DFT results

ordered Sn0.5Si0.5O2 (C2)
functional: LAK
remark: doubtful: it includes the strain energy of another functional's geometry
formation energy: -2.30 eV per atom